First-principles data

| crystal | space group | method | result |
|---|---|---|---|
| K<sub>3</sub>CrS<sub>2</sub>F<sub>4</sub> | P-1, no. 2 | r2SCAN+rVV10 | calculated density 2.67 g/cm^3; ΔE vs. competing phases 79 meV atom⁻¹; crystal binding energy relative to isolated atoms 3.99 eV per atom |
| LuO(NO3) | Aem2 | r2SCAN+D3 | calculated density 5.95 g/cm^3; ΔE vs. competing phases -60 meV atom⁻¹ |
| SrIn<sub>2</sub>Po<sub>4</sub> | Cccm, no. 66 | r²SCAN | calculated density 6.96 g/cm^3; crystal binding energy relative to isolated atoms 2.90 eV per atom |
| potassium hexaiodotellurate | I4/m, no. 87 | r²SCAN | calculated density 4.11 g/cm^3; ΔE vs. competing phases 15 meV atom⁻¹; crystal binding energy relative to isolated atoms 2.13 eV per atom |